Computed values

Within r2SCAN, Ni5Pt4 [I4/mmm] is found to have a nearest-neighbour Ni–Ni distance of 2.51 Å and a distance between the nearest nickel and platinum atoms of 2.62 Å.